DFT results

crystal  symmetry  system  theory  remark  result
barium arsenide Ba2As  #62  -  r2SCAN  -  near-Fermi-level density of states (DOS, window half-width ≈ 0.4 eV) 0.661 states/eV per atom
Fe-Pt-Pd-Ni compound Fe6PtPdNi2  #99  (110) surface, 3.7 Å film  HSEsol  -  magnetic moment per atom 2.16 Bohr magnetons per atom
SrCa5Se6  C2/m  -  r²SCAN+D3(BJ)  -  calculated bandgap 2.50 eV
CrGaB2O6  R-3  -  r2SCAN  -  largest local spin magnetic moment μ_spin 2.881 Bohr magnetons
W-Mo compound W5Mo7  #12  -  EAM (force field)  without LO-TO splitting  highest-frequency Γ mode without LO–TO splitting 275 cm⁻¹
Hf-Ni-Ga compound Hf2Ni2Ga  #127  (100) surface, 10.3 Å film  r²SCAN-L  doubtful: it includes the strain energy of another functional's geometry  specific surface energy 2.14 J m-2
In5Te2SeS2  #12  neutral native S interstitial, 30-atom cell, from the pure elements  HSE06  doubtful: it includes the strain energy of another functional's geometry  formation enthalpy 0.55 eV
SnCdSe2  P4/mmm  In substituting for Cd, 1 in 8  r2SCAN  -  substitutional energy 0.09 eV
copper titanium oxide CuTi2O5  #15  neutral O vacancy (2-fold site), 32-atom cell  r²SCAN+rVV10  -  net μ_spin per cell 0.000 Bohr magnetons; largest local spin magnetic moment μ_spin 0.608 Bohr magnetons
AA-stacked graphite (C)  -  neutral interstitial H, 72-atom cell, from the pure elements  MACE-MPA-0 (machine-learned potential)  doubtful: it includes the strain energy of another functional's geometry  formation enthalpy 2.24 eV
Al3NP2  #186  neutral Al vacancy (next to 1 N), 48-atom cell  HSE06  doubtful  net μ_spin per cell 0.500 Bohr magnetons; largest local spin magnetic moment μ_spin 0.072 Bohr magnetons
Ba-Pd-Cu-Ga compound BaPdCuGa2  #129  (110) surface, 4.4 Å film  HSE06  -  calculated bandgap 0.00 eV
Pd-Rh-Ag compound PdRhAg  #10  -  MACE-MPA-0 (machine-learned potential)  -  average volume per atom 15.8 Å³ per atom
Nb-Rh-Au compound NbRhAu  #107  (110) surface, 11.9 Å film  r²SCAN+SOC  -  specific surface energy 1.62 J m-2
MgAl2O4 spinel  -  Sr incorporated on the Mg sublattice, 1 in 8  r²SCANh  -  calculated largest energy gap near the Fermi level 6.536 eV; calculated energy separation between the highest filled and lowest empty states 6.536 eV
SrCuGe  I41md  (100) surface, 8.6 Å film  HSE06  -  vacuum work function 3.13 eV